{"compound": "HfO2", "space_group": "Pca21", "system": "Sc on Hf's site, charge 0, spin 1/2, about C1 symmetry, nucleus: O with 3 Hf at 2.10 to 2.19 Å and 1 Sc at 2.31 Å, 2.77 Å from the atom with the most spin", "method": "DD-PBE0 on HSE06 geometries", "remark": "a lower, rearranged state exists; the electron may be partly the host's own", "¹⁷O A_iso [MHz]": -3.57, "A_dip(¹⁷O) (A∥ = A_iso + 2A_dip) [MHz]": -4.11, "¹⁷O quadrupole coupling constant [MHz]": -1.49, "Voronoi spin population of the atom [electrons]": 0.021}
{"compound": "vapor-phase conversion of InF3 to In((CH3)3CNH)F2 by protonolysis with (CH3)3CNH2 (byproduct HF)", "method": "collision-limit rate theory on ωB97M-V//ωB97X-D3(BJ)", "remark": "this method missed its lab check on rates; no saddle was found, and the real rate may be far lower; the pair may be trapped as a complex", "upper bound on log10(reaction probability per collision) at 100 °C (high-pressure limit)": -3.2, "upper bound on log10(reaction probability per collision) at 200 °C (high-pressure limit)": -2.7, "upper bound on log10(reaction probability per collision) at 300 °C (high-pressure limit)": -2.5, "upper bound on log10(reaction probability per collision) at 400 °C (high-pressure limit)": -2.2}
{"compound": "gaseous (CF3)2C=CH2", "system": "name: hexafluoroisobutene", "method": "binary-encounter-Bethe (BEB) theory on G0W0 levels//ωB97X-D3(BJ)", "remark": "not checked against measurements", "Maxwell-averaged electron ionisation rate coefficient ⟨σv⟩ at Te = 2 eV [m³/s]": 5e-17, "Maxwell-averaged electron ionisation rate coefficient ⟨σv⟩ at Te = 3 eV [m³/s]": 7e-16, "Maxwell-averaged electron ionisation rate coefficient ⟨σv⟩ at Te = 5 eV [m³/s]": 7.3e-15, "Maxwell-averaged electron ionisation rate coefficient ⟨σv⟩ at Te = 10 eV [m³/s]": 5.7e-14}
{"compound": "amorphous In-Ga-Zn oxide (In:Ga:Zn = 1:1:4)", "system": "O atom (bonded to 2 In and 2 Zn; 2.48 Å from the defect) at an O vacancy holding one H (charge +1; as H on metal; the missing O was bonded to 2 In and 2 Zn; nearest metals In at 1.9 Å, Zn at 2.0 Å, Zn at 2.2 Å, In at 3.0 Å and Ga at 3.0 Å)", "method": "r²SCAN", "remark": "not checked against measurements; a learned potential made the glass; without the cell's charged background, about 0.2 eV higher per unit of positive charge; with the core hole its sign may differ", "initial-state O 1s core-level binding energy shift relative to the O average in the defect-free film [eV]": -0.29, "O 1s binding energy shift without final-state effects, relative to the same atom in the absence of the defect [eV]": 0.36}
{"compound": "Ir(111) slab, initially bare, with O surface coverage of 11.8 atoms per square nanometre", "system": "reaction H2O(g) → O(surface) + H2(g), surface area of 0.76 nm² per cell", "method": "r2SCAN+rVV10", "remark": "this method missed its lab check; a rebuilt layer, which a real surface needn't reach", "mean energy change of the reaction on going from zero to this coverage [eV]": 0.96}
{"compound": "pristine (111) facet of Al", "system": "ordered monolayer of the thiol C11H25NS (R-SH → RS* + ½ H2, R = 11-aminoundecyl), surface density 4.84 molecules per nm², 1 in each cell", "method": "r2SCAN+rVV10 on rev-vdW-DF2 geometries", "remark": "this kind of calculation missed its lab check; such changes were mostly too negative; a thicker slab binds a little more weakly", "work function shift relative to the uncoated surface [eV]": -1.43}
{"compound": "interstitial H atom in the vicinity of the a-La2O3/a-HfO2 interface", "system": "d = 3.8 Å from interface 1 into a-HfO2, bonding: 1 O (q = +1), 2 Hf + 2 La (q = -1)", "method": "HSE06", "remark": "one site in one model; its depth differs with its charge", "integrated spin density in charge state -1 [μB]": 0.00, "d_min of the H atom (bond to Hf, q = -1) [Å]": 2.148, "IAO partial charge on H (charge state -1) [e]": -0.22}
{"compound": "HfSi2", "space_group": "Cmcm", "system": "isolated [100] wire in vacuum, 1.3 nm in diameter,, Hf10Si20 per period, 30 atoms in total", "method": "PBEsol + non-self-consistent spin-orbit coupling on rescaled r2SCAN geometries", "remark": "partly reconstructed from the ideal cut", "g(EF), electronic density of states per atom at the Fermi level [states/(eV atom)]": 0.491}
{"compound": "interstitial boron at the coincidence interface of MoSi2(110) (tetragonal) with Ti(0001)", "system": "A = 0.71 nm² per solute, coincidence lattice of 4:9 surface meshes, azimuthal rotation 0.1°, Ti strained by 2.8% and 2.5%", "method": "RPBE", "remark": "not checked against measurements; an idealized interface, with no sites tried inside the Ti; a lower, rearranged form isn't counted", "segregation energy for the energetically preferred site, interstitial solute in bulk MoSi2 as reference (negative = stable segregation) [eV]": -2.04}
{"compound": "reconstructed amorphous SiO2 surface with free OH, with 0.7 HCl/nm² added", "system": "recoil ejection of Cl from the surface, T = 0 K, cell area A = 1.45 nm², outward recoil ⊥ surface, Cl bound to 1 surface Si, height −0.33 Å relative to the topmost atom", "method": "HSE06 on r2SCAN geometries", "remark": "not checked against measurements; a learned potential made the glass", "ΔE for removal of neutral Cl to infinity (all atoms frozen) [eV]": 5.02}
{"compound": "amorphous ternary oxide containing indium and zinc in a mole ratio of 1 to 5", "system": "O atom (neighbours Zn at 1.91 Å (which has 3 O), Zn at 1.98 Å (4 O), Zn at 2.05 Å (4 O), In at 2.27 Å (5 O); 1.65 Å from the defect) at an O vacancy (charge +2; the missing O was bonded to 4 Zn; nearest metals Zn at 1.9 Å, Zn at 2.2 Å, Zn at 2.5 Å, Zn at 2.5 Å and Zn at 3.3 Å)", "method": "r2SCAN with half a core hole", "remark": "such values missed their lab check; a learned potential made the glass", "O K-edge NEXAFS onset shift referenced to the same atom without the defect [eV]": 0.20, "E_centroid(with defect) − E_centroid(without defect) for the same atom's O K-edge absorption [eV]": -0.34}
{"compound": "amorphous ternary oxide containing indium and gallium in a mole ratio of 2 to 1", "system": "O atom (bonded to 3 In and 1 Ga; 3.26 Å from the defect) at an O vacancy (charge +2; the missing O was bonded to 2 In and 1 Ga; nearest metals Ga at 2.0 Å, In at 2.0 Å, In at 2.5 Å, In at 3.4 Å and In at 3.4 Å)", "method": "r²SCAN", "remark": "not checked against measurements; a learned potential made the glass; without the cell's charged background, about 0.2 eV higher per unit of positive charge; with the core hole its sign may differ", "initial-state O 1s core-level binding energy shift relative to the O average in the defect-free film [eV]": 0.37, "O 1s binding energy shift without final-state effects, relative to the same atom in the absence of the defect [eV]": 0.23}
{"compound": "a-In–Ga–Zn–O with cation ratio In:Ga:Zn = 2:1:3", "system": "Ga atom (bonded to 4 O at 1.83 to 1.87 Å) (the higher in coupling of 2 such), non-defective cell, melt-quench realization 4", "method": "HSE06 on r2SCAN geometries", "remark": "such values missed their lab check; a learned potential made the glass", "⁷¹Ga quadrupolar coupling constant C_Q [MHz]": 15.1}
{"compound": "TiSi2", "space_group": "Fddd", "system": "Sb diffusing by the vacancy mechanism, occupying the Si lattice site, associated with a missing Si atom, lattice constants in the order c > b > a", "method": "r²SCAN", "remark": "not checked against measurements", "solute–vacancy binding energy (positive = attractive) [eV]": 0.51}
{"compound": "OH- and H-passivated Ge(100)-2×1 (one of each per dimer, OH lining one side of the row and H the other)", "system": "C atom (in C5H2F6O2; bonded to 3 F and C; one of 2 alike) of reacted hexafluoroacetylacetone (enol) (turned into C5H3F6O3 (with OH from the slab, on Ge)), adsorption density 0.78 nm⁻²", "method": "r2SCAN+rVV10", "remark": "other products may be lower", "interatomic distance between bonded C and F atoms [Å]": 1.34, "d(C–C) [Å]": 1.55, "vertical distance above the highest heavy atom of the adsorbate-free surface [Å]": 1.9}
{"compound": "wurtzite GaN", "space_group": "P63mc", "system": "Zn on Ga's site next to a vacancy of N, charge +1, spin 1/2, about Cs symmetry, nucleus: N with 4 Ga at 1.90 to 1.98 Å, 1.9 Å from the atom with the most spin, mean of 2 alike", "method": "r2SCAN on HSE06 geometries", "remark": "this charge is never the stable one", "¹⁴N quadrupole coupling constant e²qQ/h [MHz]": 0.56, "Voronoi spin population of the atom [electrons]": 0.035}
{"compound": "a regular Ge-Ge bond with added NH near the interface of nitrided GeO2 on Ge(001)", "system": "1.1 Å into the Ge from interface 2", "method": "HSE06", "remark": "one site in one model; one charge is only metastable; a lower structure may be missing; the defect moves or rebonds away from this site; a nearby site is lower; a lower state of another sort isn't counted; this method missed its lab check", "thermodynamic transition level ε(+1/0) relative to the Ge valence band maximum [eV]": -1.04}
{"compound": "rutile TiO2/HfO2 (101) superlattice", "system": "period of 1 + 3 cation planes, relaxed to zero stress, Pc symmetry, axes referred to ideal rutile", "method": "LDA", "remark": "the same calculation in PBEsol on the r2SCAN+rVV10 structure missed its lab check", "ε∞,aa": 5.04, "ε∞ along b": 5.13, "optical permittivity ε∞ along c": 5.75}
{"compound": "GaP", "space_group": "F-43m", "system": "hydrogen interstitial at the P-core Lomer edge dislocation, Burgers vector 1/2⟨110⟩, line along ⟨110⟩, glide plane (001), core structure: 5/7 ring, one defect per 15.4 Å of line", "method": "r²SCAN", "remark": "the crystal between the cell's cores is strongly sheared", "dNN(H) at the dislocation core, q = -1 [Å]": 1.60, "Löwdin Q(H), core site, charge state -1 [e]": -0.14, "lowest-energy site to core center distance (q = -1) [Å]": 1.8, "percentage excess in Voronoi volume, in the pristine core, at its preferred site in charge state -1 [%]": 12.4}
{"compound": "F-43m GaP with [Si_Ga] = 1.5×10²¹ cm⁻³ (6.25% of Ga sites)", "system": "neutral dopants in a periodic supercell, undoped r2SCAN lattice parameters, without SOC", "method": "HSE06 on r2SCAN geometries", "remark": "not checked against measurements", "change in VBM energy due to doping, with the host atom cores as reference [eV]": -0.108, "unfolded weight at the valence band edge Ev [%]": 97, "percentage contribution of silicon to the valence band maximum (VBM) [%]": 0.7, "CBM shift upon doping, with host-core alignment [eV]": -0.191, "spectral weight retained by the conduction band edge [%]": 95, "Si-projected weight of the conduction-band edge [%]": 5.8}
{"compound": "the aqueous cleavage of the Si-C bond of Si(OH)3-CH2Si(OH)3 (a cluster model of SiC or SiCO) by F⁻", "system": "3 further explicit waters, etchant at 1 mol/L, associative path", "method": "r2SCAN-D4/SMD//B3LYP-D4", "remark": "this method missed its lab check", "reactant-complex free energy at 25 °C, referenced to the free reactants [kJ/mol]": -3.3, "Gibbs free energy of the first transition state (Si-F bond formation) relative to the separated reactants at 25 °C [kJ/mol]": 31.5, "ΔG of the adduct intermediate with respect to the separate reactants at 25 °C [kJ/mol]": 29.5, "ΔG_TS2 relative to the free reactants (Si-C breaking with H transfer, T = 25 °C) [kJ/mol]": 113.8, "relative Gibbs energy of the post-reaction complex (25 °C, separated reactants as zero) [kJ/mol]": -81.2}
{"compound": "monoclinic Ga2O3", "system": "In–Ca complex (In_Ga–Ca_Ga), charge -1, on the Ga site with 6 O at 1.94 to 2.07 Å, atom: Ca with 6 O at 2.16 to 2.33 Å, part of the defect", "method": "r²SCAN", "Ca Bader charge q (ground state) [e]": 1.55}
{"compound": "reaction Ru(hfac)2(CO)2* → Ru(CF3C(O)CC(CF3)O)(hfac)(CO)2* + H* on Ru(0001) precovered with 5.0 H per nm²", "system": "1.59 nm² cell, hfac: hexafluoroacetylacetonate", "method": "optB88-vdW//rev-vdW-DF2", "remark": "the same calculation in rev-vdW-DF2 missed its lab check on clean surfaces' barriers; the search may have missed a lower arrangement of the layer", "Ea from the adsorbed reactant [eV]": 0.94, "TS energy shift, covered minus clean surface, gas-referenced [eV]": -0.08}
{"compound": "AlI3* on acac-precovered NiAl(110) (mixed Al–Ni termination, 2.4 acac ligands/nm²)", "system": "1.64 nm² cell, acac: acetylacetonate", "method": "rev-vdW-DF2", "remark": "this method missed its lab check on clean surfaces; it may split as it lands; the clean surface's cell may differ in width", "change in adsorption energy relative to the clean surface (positive = weaker binding) [eV]": 0.49}
{"compound": "the reaction SiCl4* → SiCl3* + Cl* on Si-terminated MnP-type RhSi(011) (axes b < a < c) precovered with 10.1 F per nm²", "system": "1.58 nm² cell", "method": "harmonic transition-state theory on RPBE//rev-vdW-DF2", "remark": "the surface itself rearranges; the layer rearranges into a lower form than its reference; the layer has a lower arrangement that the search missed; the saddle has no imaginary mode on a rigid slab; counts from the reactant's rearranged layer; the top may be too high, as its layer is in a higher form than the reactant's; may include a further rebuilding of the surface; the saddle is mainly another motion than the bond's breaking; may be too fast, as any rise to the separated fragments isn't counted; the reactant is unbound in this method, so this means little", "log10 of the forward rate constant in s⁻¹ at 200 °C": -15.0, "log10 of the forward rate constant in s⁻¹ at 300 °C": -10.3, "log10 of the forward rate constant in s⁻¹ at 400 °C": -6.9}
{"compound": "intermediate complex in the gas-phase protolytic reaction between MoOCl3 and N2H4 forming MoO(NH2NH)Cl2 and HCl", "system": "doublet, whose only reacting bonds are the old H-N and the new Mo-N, off the path", "method": "ωB97X-D3(BJ)", "ΔS with respect to the free reactants at 298 K and 1 bar [J/(mol K)]": -181.9, "r(Cl–H) for the extra bond linking the two reactants [Å]": 1.91, "Mayer bond order of the additional Cl–H bond between the two reactants": 0.30, "total Hirshfeld charge of the reactant 1 fragment [e]": -0.38, "summed atomic spin populations Σρ_spin of the reactant 1 fragment": 0.97}
{"compound": "α-phase Al2O3(0001) surface after hydroxylation, with an areal density of bridging OH of 15.3 nm⁻²", "system": "reaction O-H* + Ta(NtBu)(NEt2)3 → O-Ta(NtBu)(NEt2)2* + HNEt2 (first ligand exchange), A = 1.37 nm² per surface cell", "method": "r2SCAN+rVV10", "remark": "this method missed its lab check on barriers; includes a rearrangement after desorption", "ΔE‡_overall, largest rise from any state to a subsequent one, desorption step included [eV]": 1.04}
{"compound": "a-InGaZnO4 (cooling rate 3 K/ps)", "system": "Zn atom (bonded to 4 O at 1.96 to 2.03 Å), non-defective cell, melt-quench realization 6", "method": "r²SCAN", "remark": "such values missed their lab check; a learned potential made the glass", "⁶⁷Zn quadrupole coupling constant (C_Q) [MHz]": 8.1, "ηQ": 0.51}
{"compound": "zinc-blende GaAs", "system": "Ga–B complex (Ga_As–B_Ga), charge +1, spin 1/2, about Cs symmetry, nucleus: Ga with 1 B at 2.09 Å and 2 Ga at 2.57 Å, part of the defect and with the most spin", "method": "PBEsol on HSE06 geometries", "remark": "probably depends on the cell's size; the isotropic part lacks core polarization", "Fermi contact term for ⁶⁹Ga [MHz]": -16.8, "anisotropic part (A∥ − a_iso)/2 of the ⁶⁹Ga hyperfine interaction [MHz]": 57.2}
{"compound": "bare Pt(111)", "system": "surface Pt atom (bonded to 9 Pt, and to Ga of the adsorbate; level with the adsorbate-free surface's top heavy atom; one of 3 alike) beside the adsorbed product of the step GaMe3 → GaMe2* + Me*, coverage 0.94 per nm²", "method": "r2SCAN on r2SCAN+rVV10 geometries", "remark": "the program warned about the relaxation's electronic state; the product may have lower forms", "ground-state QTAIM charge of Pt [e]": -0.14, "q_Bader(Pt) with the core hole (hole charge included) [e]": -0.06}
{"compound": "Ta2AlC", "space_group": "P63/mmc", "system": "interstitial N, most stable site, N next to 3 Al and 2 Ta, N taken from N2 gas", "method": "PBEsol on rescaled r2SCAN geometries", "remark": "not checked against measurements", "solution energy without ZPE correction [eV]": -1.57, "energy of dissolution (r2SCAN ZPVE included) [eV]": -1.53}
{"compound": "amorphous ternary oxide containing indium and gallium in a mole ratio of 1 to 2", "system": "O atom (bonded to 2 In and 1 Ga; 3.74 Å from the defect) at an O vacancy holding two H (charge +2; as one H on metal and a hydroxyl; the missing O was bonded to 2 In and 1 Ga; nearest metals Ga at 1.9 Å, In at 2.3 Å, In at 2.4 Å, In at 3.4 Å and Ga at 3.5 Å)", "method": "LAK on r2SCAN geometries", "remark": "such values missed their lab check; a learned potential made the glass; includes a lasting rearrangement of the glass", "electric quadrupole coupling constant C_Q of the O-17 nucleus [MHz]": 4.55}